Calculated properties

- red lead [Pbam, No. 55]: HSE06, with r²SCAN's spin-orbit correction theoretical band gap energy Eg of the photodiode material 1.82 eV
- Na8SnO6 [P63cm]: HSE06, with r²SCAN's spin-orbit correction theoretical band gap energy Eg of the photodiode material 2.56 eV
- MgB2C2 [Pnnm, No. 58]: HSE06, without spin-orbit coupling theoretical band gap energy Eg of the photodiode material 2.20 eV
- Ag5BiO4 (silver bismuth oxide) [P21/c, No. 14]: HSE06, with r²SCAN's spin-orbit correction theoretical band gap energy Eg of the photodiode material 2.54 eV
- BaSr2O3 (barium strontium oxide) [P-3m1, No. 164], wavelength: 248, thickness: 2000, diameter: 80, bias: 5, gap: G0W0, bands: semilocal: G0W0 from r²SCAN, with r²SCAN's spin-orbit correction theoretical band gap energy Eg of the photodiode material 4.80 eV
- Pb2WO5 (lead tungsten oxide) [P21/c, No. 14]: HSE06, with r²SCAN's spin-orbit correction theoretical band gap energy Eg of the photodiode material 3.72 eV
- AgCdAlTe3 (silver cadmium aluminum telluride) [Cm, No. 8]: HSE06, with r²SCAN's spin-orbit correction theoretical band gap energy Eg of the photodiode material 1.21 eV
- Ag2BeGeSe4 [I-4, No. 82]: HSE06, with r²SCAN's spin-orbit correction theoretical band gap energy Eg of the photodiode material 1.65 eV
- CdIn2GeN4 [I-42m, No. 121], wavelength: 850, thickness: 1200, diameter: 5, bias: 3.4, gap: HSE06, bands: hse06, hole mobility: 7: HSE06, with r²SCAN's spin-orbit correction (remark: with an input set by hand) theoretical band gap energy Eg of the photodiode material 1.16 eV
- Nb3SBr4Cl3 [P3m1, No. 156], wavelength: 355, thickness: 2000, diameter: 50, bias: 3, gap: HSE06, bands: semilocal: HSE06, with r²SCAN's spin-orbit correction theoretical band gap energy Eg of the photodiode material 1.61 eV
- ZrSnSe4 (zirconium tin selenide) [P-3m1, No. 164], wavelength: 780, thickness: 2000, diameter: 20, bias: 3, gap: HSE06, bands: semilocal: HSE06, with r²SCAN's spin-orbit correction theoretical band gap energy Eg of the photodiode material 0.84 eV
- AcAlO3 (actinium aluminum oxide) [Pm-3m, No. 221]: HSE06, with r²SCAN's spin-orbit correction theoretical band gap energy Eg of the photodiode material 5.45 eV
- strontium thiogallate [Cccm, No. 66]: HSE06, with r²SCAN's spin-orbit correction theoretical band gap energy Eg of the photodiode material 3.85 eV
- Ag2HgSiTe3Se [Cm, No. 8]: HSE06, with r²SCAN's spin-orbit correction theoretical band gap energy Eg of the photodiode material 0.84 eV
- TlBiP2Se6 [P21/c, No. 14]: HSE06, with r²SCAN's spin-orbit correction theoretical band gap energy Eg of the photodiode material 1.48 eV
- Ca7SiN6 [Pbcn, No. 60], wavelength: 355, thickness: 2000, diameter: 50, bias: 3, gap: G0W0, bands: semilocal: G0W0 from r²SCAN, without spin-orbit coupling theoretical band gap energy Eg of the photodiode material 3.15 eV
- Ag2BeSnSe4 (silver beryllium tin selenide) [I-4, No. 82]: HSE06, with r²SCAN's spin-orbit correction theoretical band gap energy Eg of the photodiode material 1.36 eV
- OsSbS [P21/c]: HSE06, with r²SCAN's spin-orbit correction theoretical band gap energy Eg of the photodiode material 1.86 eV
- Ca2Ge3O8 [C2/m, No. 12], wavelength: 193, thickness: 2000, diameter: 80, bias: 5, gap: HSE06, bands: semilocal, electron mobility: 50: HSE06, with r²SCAN's spin-orbit correction (remark: with an input set by hand) theoretical band gap energy Eg of the photodiode material 5.06 eV
- antimony selenoiodide [Pnma, No. 62]: HSE06, with r²SCAN's spin-orbit correction theoretical band gap energy Eg of the photodiode material 1.80 eV
- Sr3La4O9 [Cc]: HSE06, with r²SCAN's spin-orbit correction theoretical band gap energy Eg of the photodiode material 5.33 eV
- delafossite CuAlO2 [R-3m]: HSE06, without spin-orbit coupling theoretical band gap energy Eg of the photodiode material 3.48 eV
- barium tetragermanate-type BaSi4O9 [P321, No. 150], wavelength: 193, thickness: 2000, diameter: 50, bias: 3, gap: HSE06, bands: semilocal, hole mobility: 1.3: HSE06, with r²SCAN's spin-orbit correction (remark: with an input set by hand) theoretical band gap energy Eg of the photodiode material 6.48 eV
- KCuZrS3 (potassium copper zirconium sulfide) [Cmcm, No. 63]: HSE06, with r²SCAN's spin-orbit correction theoretical band gap energy Eg of the photodiode material 1.46 eV